Computed values

Task: estimate the r²SCAN result for Zr8NiPtAlGa in P422 (1 + 1 superlattice).
Answer: ρ 7.463 g/cm3, ⟨d$_{NN}$⟩ 2.756 Å, cell length a 6.707 Å and lattice parameter c 5.344 Å

Task: estimate the r²SCAN result for V$_6$PdPt in P$\bar{4}$m2, tetragonal (2 + 2 superlattice).
Answer: ρ 9.218 g/cm3, ⟨d$_{NN}$⟩ 2.458 Å, cell length a 4.783 Å, lattice parameter c 9.564 Å, average distance between Pt and its 12 nearest neighbours 2.670 Å and average distance between Pd and its 12 nearest neighbours 2.677 Å

Q: What does PBEsol give for InSn in P4/nmm, tetragonal (2 + 2 superlattice)?
A: The ρ is 7.458 g/cm3, the ⟨d$_{NN}$⟩ is 3.220 Å, the cell length a is 3.653 Å, the lattice parameter c is 7.793 Å, the average distance between Sn and its 10 nearest neighbours is 3.310 Å and the average distance between In and its 10 nearest neighbours is 3.329 Å.

Q: What does PBEsol give for HgInGaS$_4$ in P2, monoclinic (2 + 2 superlattice)?
A: The ρ is 5.131 g/cm3, the ⟨d$_{NN}$⟩ is 2.378 Å, the cell length a is 5.560 Å, the cell length b is 10.69 Å, the lattice parameter c is 5.589 Å and the angle β between the conventional lattice vectors a and c is 90.00 deg.

Task: estimate the PBEsol result for Mn$_2$CoNiSi$_2$ in P2$_1$/c, monoclinic (2 + 2 superlattice).
Answer: ρ 6.876 g/cm3, ⟨d$_{NN}$⟩ 2.298 Å, cell length a 7.081 Å, cell length b 6.804 Å, lattice parameter c 5.688 Å and angle β between the conventional lattice vectors a and c 90.05 deg

Task: estimate the r²SCAN result for zinc carbodiimide in R$\bar{3}$m, rhombohedral.
Answer: ρ 4.118 g/cm3, ⟨d$_{NN}$⟩ 1.465 Å, cell length a 3.240 Å, lattice parameter c 14.03 Å and average distance between Zn and its 6 nearest neighbours 2.175 Å

Q: What does PBEsol give for MnCoFe$_2$ in P4/mmm, tetragonal (2 + 2 superlattice)?
A: The ρ is 8.652 g/cm3, the ⟨d$_{NN}$⟩ is 2.410 Å, the cell length a is 2.782 Å, the lattice parameter c is 11.18 Å, the average distance between Co and its 8 nearest neighbours is 2.419 Å and the average distance between Mn and its 8 nearest neighbours is 2.408 Å.

Task: estimate the PBEsol result for Pt$_4$CoNi in P4/mmm, tetragonal (1 + 1 superlattice).
Answer: ρ 18.27 g/cm3, ⟨d$_{NN}$⟩ 2.593 Å, cell length a 2.707 Å, lattice parameter c 11.14 Å, average distance between Ni and its 12 nearest neighbours 2.628 Å and average distance between Co and its 12 nearest neighbours 2.635 Å

Task: estimate the HSE06 result for RbKBa2P2 in P-4m2 (2 + 2 superlattice).
Answer: ρ 3.346 g/cm3, ⟨d$_{NN}$⟩ 3.328 Å, cell length a 5.449 Å, lattice parameter c 15.41 Å, average distance between K and its 4 nearest neighbours 3.318 Å and average distance between Rb and its 4 nearest neighbours 3.356 Å

Task: estimate the r²SCAN result for Al$_2$Ga$_2$N$_2$PAs in Amm2, orthorhombic (1 + 1 superlattice).
Answer: ρ 4.359 g/cm3, ⟨d$_{NN}$⟩ 2.081 Å, cell length a 3.509 Å, cell length b 7.165 Å, lattice parameter c 9.917 Å and average distance between Ga and its 2 nearest neighbours 2.085 Å

Task: estimate the r²SCAN result for Ti$_2$AgAu in P2/m, monoclinic (4 + 4 superlattice).
Answer: ρ 9.767 g/cm3, ⟨d$_{NN}$⟩ 2.830 Å, cell length a 4.974 Å, cell length b 2.955 Å, lattice parameter c 18.54 Å and angle β between the conventional lattice vectors a and c 90.10 deg

Q: What does r²SCAN give for Y$_5$C in R$\bar{3}$m, rhombohedral?
A: The ρ is 4.457 g/cm3, the ⟨d$_{NN}$⟩ is 3.030 Å, the cell length a is 3.600 Å, the lattice parameter c is 45.45 Å and the average distance between C and its 6 nearest neighbours is 2.478 Å.

Task: estimate the r²SCAN result for TaNi$_3$AlGa in Pmmm, orthorhombic (1 + 1 superlattice).
Answer: ρ 10.01 g/cm3, ⟨d$_{NN}$⟩ 2.491 Å, cell length a 2.911 Å, cell length b 5.583 Å, lattice parameter c 9.263 Å and average distance between Al and its 8 nearest neighbours 2.463 Å

Task: estimate the PBEsol result for Mn$_4$Al$_2$InGa in P4/mmm, tetragonal (1 + 1 superlattice).
Answer: ρ 6.990 g/cm3, ⟨d$_{NN}$⟩ 2.612 Å, cell length a 3.889 Å, lattice parameter c 7.199 Å, average distance between In and its 12 nearest neighbours 2.735 Å and average distance between Ga and its 12 nearest neighbours 2.632 Å

Task: estimate the r²SCAN result for Ca$_2$LuGeN in P4/mmm, tetragonal.
Answer: ρ 5.509 g/cm3, ⟨d$_{NN}$⟩ 2.530 Å, cell length a 4.718 Å, lattice parameter c 4.629 Å and average distance between Lu and its 2 nearest neighbours 2.314 Å

Task: estimate the PBEsol result for Nb$_2$Co$_3$Ru in R$\bar{3}$m, rhombohedral.
Answer: ρ 9.914 g/cm3, ⟨d$_{NN}$⟩ 2.517 Å, cell length a 4.740 Å, lattice parameter c 11.97 Å and average distance between Nb and its 16 nearest neighbours 2.840 Å

Task: estimate the r²SCAN result for Cr$_3$Mo$_3$Ge$_2$ in R$\bar{3}$, rhombohedral (2 + 2 superlattice).
Answer: ρ 9.077 g/cm3, ⟨d$_{NN}$⟩ 2.401 Å, cell length a 6.742 Å, lattice parameter c 16.43 Å, average distance between Cr and its 14 nearest neighbours 2.750 Å and average distance between Mo and its 14 nearest neighbours 2.782 Å

Task: estimate the r²SCAN result for La$_2$Au$_8$InAg in P$\bar{4}$m2, tetragonal (2 + 2 superlattice).
Answer: ρ 13.75 g/cm3, ⟨d$_{NN}$⟩ 2.943 Å, cell length a 5.604 Å, lattice parameter c 15.97 Å, average distance between Ag and its 16 nearest neighbours 3.312 Å and average distance between In and its 16 nearest neighbours 3.347 Å

Task: estimate the PBEsol result for Li$_2$Se$_2$AsPS$_2$ in Pm, monoclinic (1 + 1 superlattice).
Answer: ρ 3.714 g/cm3, ⟨d$_{NN}$⟩ 2.343 Å, cell length a 3.775 Å, cell length b 3.662 Å, lattice parameter c 11.07 Å and angle β between the conventional lattice vectors a and c 93.43 deg

Q: What does r²SCAN give for Nb$_3$TaTiMo$_2$ in R3m, rhombohedral (1 + 1 superlattice)?
A: The ρ is 9.729 g/cm3, the ⟨d$_{NN}$⟩ is 2.695 Å, the cell length a is 4.612 Å, the lattice parameter c is 19.44 Å, the average distance between Ta and its 14 nearest neighbours is 3.001 Å and the average distance between Ti and its 14 nearest neighbours is 2.993 Å.

Q: What does r²SCAN give for HgCdSSe in R3m, rhombohedral?
A: The ρ is 6.398 g/cm3, the ⟨d$_{NN}$⟩ is 2.586 Å, the cell length a is 4.269 Å, the lattice parameter c is 41.84 Å and the average distance between Se and its 4 nearest neighbours is 2.652 Å.

Task: estimate the r²SCAN result for ScAlTe$_2$ in P$\bar{6}$m2, hexagonal (2 + 2 superlattice).
Answer: ρ 5.066 g/cm3, ⟨d$_{NN}$⟩ 2.941 Å, cell length a 4.080 Å, lattice parameter c 14.88 Å, average distance between Sc and its 6 nearest neighbours 2.944 Å and average distance between Al and its 6 nearest neighbours 3.062 Å

In experiments on TiGe (orthorhombic, Pmm2), the density is 5.86 g/cm³.
Task: estimate the r²SCAN result for TiGe in Pnma.
Answer: ρ 6.267 g/cm3, ⟨d$_{NN}$⟩ 2.571 Å, cell length a 6.690 Å, cell length b 3.737 Å, lattice parameter c 5.108 Å and average distance between Ge and its 9 nearest neighbours 2.658 Å

Q: What does r2SCAN+rVV10 give for germanium(II) bromide in P$\bar{3}$m1, trigonal?
A: The ρ is 4.434 g/cm3, the ⟨d$_{NN}$⟩ is 2.812 Å, the cell length a is 3.988 Å, the lattice parameter c is 6.322 Å and the average distance between Br and its 3 nearest neighbours is 2.812 Å.